Computed values

According to r²SCAN, RuCo3Hf4 (I4/mmm) has an occupation n_5d per Hf atom of 3.1, an occupied Hf 5d band center relative to the Fermi level of -2.67 eV, an occupation n_3d per Co atom of 7.8, an occupied Co 3d band center relative to the Fermi level of -2.43 eV, an occupation n_4d per Ru atom of 7.4 and an occupied Ru 4d band center relative to the Fermi level of -2.88 eV.